## adsorbed Ni cluster of size n = 5 on Mo(110), no reaction with the surface
r2SCAN+rVV10 results
remark: this method missed its lab check
energy of the heaped or upright form less the flat-lying form: 1.05 eV

## monoclinic HfO2 in P21/c, Zr on Hf's site next to a vacancy of O, on the O site with 3 Hf neighbours at a mean 2.08 Å, net spin 0 μB at charge +2 and 1 μB at charge +1
DD-r2SCAN results
remark: such values missed their lab check
PL FWHM (0 K, electron capture, initial charge +2): 0.51 eV

## the gas-phase dissociative electron attachment e⁻ + Te(iPr)F → TeF + iPr⁻
CCSD(T)//ωB97X-D3(BJ) results
remark: not checked against measurements
thermodynamic energy threshold E_thr at 0 K: 2.41 eV

## ruthenium aluminide (RuAl) in Pm-3m, No. 221, free-standing (111) slab, 0.78 nm thick,, 9 atomic layers thick, Al-terminated top and bottom, top side covered with 6.5 ordered F adatoms per nm², current in the [1-21] direction at 300 K
r2SCAN results
remark: not checked against measurements
ballistic Landauer conductance per width: 6.02 G₀/nm
ballistic Landauer conductance per cross-sectional area G/A: 0.602 ×10¹⁵ S/m²
per-area ballistic conductance ratio (G/A)/(G/A)_bulk: 0.440
σ/σ_bulk (same constant τ): 0.273
ballistic conductance ratio G/G_clean (same crystallographic direction): 1.20

## a-Al2O3 (7.2 OH/nm²) after the reaction O-H* + Mo(NtBu)2(NMe2)2 → O-Mo(NtBu)2(NMe2)* + HNMe2, reaction Mo(NtBu)2(NMe2)* + H2 → MoH(NtBu)2* + HNMe2, in-plane cell area 2.22 nm², pressure of the gas 10 Pa
transition-state theory on ωB97M-V//r2SCAN+rVV10 results
remark: not checked against measurements; one patch of a glass that a learned potential made; the precursor's own reaction is doubtful; the slab has a lower form
log₁₀ of the net reaction rate per surface site (s⁻¹) at 150 °C, side reactions ignored: -15.4
log₁₀ of the net reaction rate per surface site (s⁻¹) at 250 °C, side reactions ignored: -12.0
log₁₀ of the net reaction rate per surface site (s⁻¹) at 350 °C, side reactions ignored: -9.7
log₁₀ of the net reaction rate per surface site (s⁻¹) at 450 °C, side reactions ignored: -8.0

## amorphous SiO2 bearing 4.1 OH groups per square nanometer, C atom (in C3H10N, which has no bond to the surface; bonded to 3 H and N; one of 3 alike) of reacted NMe3 (turned into C3H10N (with H from the slab, with no bond to the surface)), at a coverage of 0.69/nm²
r2SCAN on r2SCAN+rVV10 geometries results
remark: one small patch, and a learned potential made the glass; the surface is metastable, as it has a lower form; other products may be lower
ground-state QTAIM charge of C: 0.24 e
Bader atomic charge q(C) in the core-hole final state, hole charge counted: -0.79 e
Bader electron gain ΔN of the adsorbate in response to core ionization (overestimates the transferred charge): 0.07
CLS_max − CLS_min for C 1s over like atoms (initial state): 0.26 eV

## *N2H4 → *NH2NH + *H on NH*-precovered Ru(0001), 5.9 NH* nm⁻², simulation cell of 1.02 nm² in the surface plane
rev-vdW-DF2 results
remark: this method missed its lab check on clean surfaces' barriers
activation energy from the adsorbed reactant: 0.70 eV
reverse activation energy relative to the separately adsorbed products: 1.29 eV
ΔEa,app (covered − clean), with gas-phase reference states: 0.28 eV

## silicon carbide (SiC) in F-43m, No. 216, C recoil, PKA bonded to 4 Si, 184-atom supercell, 0 K, recoil along [1 0.08 0.09], 55° from the direction to a bonded neighbor, impact parameter 0.5 Å relative to the C atom 4.3 Å ahead
r2SCAN molecular dynamics results
remark: not checked against measurements
displacement threshold energy Ed for creating a stable defect of any kind: 21.6 eV
threshold displacement energy for Frenkel pair formation (not necessarily involving the struck atom): 21.6 eV

## clean Cu(100) surface after uptake of 11.8 Br atoms/nm², removal of one surface atom as CuBr(g), lateral cell area of 1.01 nm²
RPBE//r2SCAN+rVV10 results
remark: not checked against measurements; a rebuilt layer, which a real surface needn't reach; an upper bound
removal energy of the most easily removed site found, with surface species providing any ligands: 1.57 eV

## bare Ru(0001) against amorphous Si3N4 having 4.3 NH2 and 4.3 NH sites per nm², initial uptake of bis(ethylcyclopentadienyl)ruthenium after the inhibitor acetylacetone (enol) (100 Pa; a full layer wherever it stays), 10 Pa precursor partial pressure
transition-state theory on optB88-vdW//r2SCAN+rVV10 (no better than guessing on published processes) results
remark: r2SCAN+rVV10 missed its lab check on sticking probabilities; first steps on ideal surfaces, not a film's selectivity; one patch of a glass that a learned potential made; the slab has a lower form; this approach missed its lab check on selectivity; uptake on Ru(0001) is rough; uptake on Si3N4 is rough
decadic logarithm of the uptake rate ratio r(Ru(0001))/r(Si3N4) at 150 °C: 66.9
decadic logarithm of the uptake rate ratio r(Ru(0001))/r(Si3N4) at 250 °C: 54.1
decadic logarithm of the uptake rate ratio r(Ru(0001))/r(Si3N4) at 350 °C: 45.4

## β-silicon nitride in P6_3/m, No. 176, Ta_i center, charge 0, spin 1/2, about S6 symmetry, nucleus: Si with 4 N at 1.73 to 1.75 Å, 3.48 Å from the atom with the most spin, mean of 6 alike
HSE06 results
remark: the isotropic part lacks core polarization
isotropic HFCC of ²⁹Si: -0.51 MHz
A_dip(²⁹Si) (A∥ = A_iso + 2A_dip): -0.36 MHz

## alpha-gallium oxide in R-3c, No. 167, W_i center
r2SCAN results
Bader charge on W for defect charge state q = +6: 3.13 e
Bader charge on W for defect charge state q = +5: 2.76 e
Bader charge on W for defect charge state q = +4: 2.42 e
Bader charge on W for defect charge state q = +3: 2.11 e
Bader charge on W for defect charge state q = +2: 1.65 e

## reaction Sc(acac)2* → Sc(acac)* + acac* on Sc/Si-terminated ScSi(010) (axes c < a < b), acac: acetylacetonate
harmonic transition-state theory on RPBE//rev-vdW-DF2 results
remark: the program warned about an electronic state; only an estimate, as no saddle converged
log10(kf/s⁻¹) at 200 °C: -7.0
log10(kf/s⁻¹) at 300 °C: -3.5
log10(kf/s⁻¹) at 400 °C: -1.0
log10 of the site-normalized backward rate constant in s⁻¹ at unit coverages, 300 °C: 10.6

## IGZO (InGaZnO4) in P2/m, No. 10, F_i–F_O complex, Ga and Zn ordered in rows, charge +2, spin 1, on the O site with 2 Ga and 2 Zn at a mean 1.99 Å, about C1 symmetry
HSE06 results
remark: the defect's images may have set the spin's place
sum of F atomic spin populations: 0.02 electrons
sum of Ga atomic spin populations: -0.03 electrons
sum of In atomic spin populations: -0.01 electrons
sum of O atomic spin populations: 2.01 electrons
sum of Zn atomic spin populations: 0.01 electrons

## SiH2(NHtBu)2 adsorbed on Si(111), with one CH3 on each top Si atom, adsorbed as the whole molecule, 0.65 per square nanometre
r2SCAN+rVV10 results
surface deformation energy: 0.01 eV
E_def(adsorbate): 0.01 eV
E_int between the deformed adsorbate and surface: -0.51 eV
nonlocal dispersion contribution to the adsorption energy: -0.39 eV

## scission of surface-bound Rh(CH2CHCH2)3 into surface-bound Rh(CH2CHCH2)2 and CH2CHCH2 on Rh(111)
r2SCAN+rVV10//rev-vdW-DF2 results
remark: this method puts whole depositions too far uphill; the slab's lower magnetic state isn't used
energy of reaction with all species adsorbed separately: -2.80 eV

## wurtzite GaN in P63mc, vacancy of Ga next to a vacancy of N, charge -1, spin 1/2, about C1 symmetry, nucleus: Ga with 4 N at 1.92 to 1.96 Å, 1.92 Å from the atom with the most spin, the lower in isotropic coupling's size of 2 such
DD-PBE0 on HSE06 geometries results
remark: the isotropic part lacks core polarization
⁶⁹Ga isotropic hyperfine coupling: -96.2 MHz
dipolar hyperfine coupling T(⁶⁹Ga) (A∥ = A_iso + 2T): 0.83 MHz

## TaSi2 in P6222, Ni migration by the vacancy mechanism, on Ta's site, paired with a vacancy of Ta
r2SCAN results
QTAIM charge of Ni in the ground-state configuration: -0.21 e
Ni magnetic moment in the lowest-energy configuration: 0.0 μ_B
ΔV_rel (ground state): -7.4 Å^3
minimum Ni-Si distance in the ground state: 2.39 Å
minimum Ni-Ta distance in the ground state: 2.91 Å

## gaseous NbO(OMe), name: methoxooxoniobium
ωB97X-D3(BJ) results
zero-point energy: 1.208 eV
ω_min (harmonic): 88 cm-1
ω_max (harmonic): 3116 cm-1

## La-doped layered hexagonal Al0.67Sc0.33N (16.7% of cation sites, layers held flat), Al24Sc16La8N48 SQS supercell, one configuration, coherent with wurtzite (0001) at -3% biaxial strain
r2SCAN+rVV10 results
cell volume normalized per cation site: 25.44 Å^3
unit-cell c/a ratio: 1.614
(σxx + σyy)/2 with z along the plane normal, tensile positive: -14.0 GPa

## Si0.5Ge0.5(100)-2×1 with 1 ML of H (one on every dimer atom), surface Si atom (bonded to H, Si and Ge, and to Br of the adsorbate; level with the adsorbate-free surface's top heavy atom) beside reacted Br2 (split into Br (on Ge) and Br (on Si)), at a coverage of 0.82/nm²
HSE06 ΔSCF on r2SCAN+rVV10 geometries results
remark: its lab check passed, but had no case like this; one random arrangement of the alloy; other products may be lower
Si 2p3/2 core-electron binding energy (CEBE) from the adsorbate-free substrate's vacuum level on a scale anchored to one measured line: 104.95 eV
Si 2p3/2 core-level shift with respect to the substrate line: 0.95 eV

## zincite (zinc oxide), Se_O center, charge +1, spin 1/2, about C1 symmetry, nucleus: Se with 4 Zn at 2.38 to 2.49 Å, part of the defect and with the most spin
DD-PBE0 on HSE06 geometries results
∫(ρ↑ − ρ↓) dV over the atom's Voronoi cell: 0.524 electrons

## polar dissociation of an isolated Mo(C2H4)(CO)3 molecule to Mo(C2H4)(CO)2⁻ and CO⁺ by electron impact
r2SCAN-D4//ωB97X-D3(BJ) results
remark: not checked against measurements
thermodynamic energy threshold E_thr at 0 K: 14.83 eV

## gas-phase dissociation Mo(NMe2)3⁺ → Mo(NMe2)2 + NMe2⁺
ωB97M-V//ωB97X-D3(BJ) results
remark: not checked against measurements; a ground state's spin is unsure; the ion is taken intact, though it has a lower isomer
energy change on dissociation at 0 K: 6.20 eV

## gas-phase dissociative ionization e⁻ + Pt(cod) → Pt + cod⁺ + 2 e⁻, cod: 1,5-cyclooctadiene
B2GP-PLYP-D3(BJ)//ωB97X-D3(BJ) results
remark: not checked against measurements; a ground state's spin is unsure
thermodynamic energy threshold E_thr at 0 K: 11.26 eV

## cobalt disilicide (CoSi2) in Fm-3m, No. 225, Pt_Co center
PBEsol + defect scattering theory results
remark: not checked against measurements
residual resistivity increase per at.% of defects, dilute limit: 2.26 μΩ cm per at.%

## gaseous PtBr, name: platinum monobromide
binary-encounter-Bethe (BEB) theory on Hartree-Fock orbitals with an ωB97M-V threshold results
remark: not checked against measurements; its ionization threshold is unsure; Hartree-Fock's electronic state may differ from DFT's
total EI cross section (10 eV): 0.226 Å²
total EI cross section (12 eV): 1.07 Å²
total EI cross section (15 eV): 2.85 Å²
total EI cross section (20 eV): 5.47 Å²
total EI cross section (30 eV): 8.49 Å²
total EI cross section (50 eV): 10.6 Å²

## GeH2⁺ (weakly bound cluster of fragments) + CO + 2e⁻ product channel of electron collisions with GeH2(CO) in the gas phase
PBE0-D3(BJ)//ωB97X-D3(BJ) results
remark: not checked against measurements
thermodynamic energy threshold E_thr at 0 K: 9.72 eV

## a-MoO3 surface (4.1 OH nm⁻²) representing the native oxide of molybdenum, RuO4 adsorbed, in-plane cell area 1.46 nm², pressure of the gas 10 Pa
transition-state theory on ωB97M-V//r2SCAN+rVV10 results
remark: not checked against measurements; one patch of a glass that a learned potential made
log10(equilibrium coverage) of the molecularly adsorbed species at 250 °C, as a fraction of sites and with reactions neglected: -7.4

## fcc Ir in Fm-3m, Co on Ir's site
r2SCAN results
remark: the same calculation in PBEsol missed its lab check
relaxation volume: -2.3 Å^3
formation energy sensitivity to equibiaxial tensile strain in the (111) plane, ∂E_form/∂ε: 82 meV/%
strain coefficient of the formation energy for uniaxial stress along [100], tension positive: 24 meV/%

## the gas-phase dissociative electron attachment e⁻ + RhCp(C2Me2)(CO) → RhCp(CO)⁻ + MeC≡CMe, C2Me2: 2-butyne
B2GP-PLYP-D3(BJ)//ωB97X-D3(BJ) results
remark: not checked against measurements
thermodynamic energy threshold E_thr at 0 K: 0.43 eV

## Al(C2H3O2)(H2O)5²⁺ (aq), octahedral, singlet, ligand bound by 1 carboxyl O; ligand, in any protonation state: acetate
ωB97M-V/SMD//B3LYP-D4 with no outer waters results
Wiberg bond order between aluminum and the coordinated carboxyl oxygen: 0.46
min. Al–O(aqua) Wiberg bond order (WBO): 0.35
largest Wiberg index between aluminum and any aqua ligand: 0.39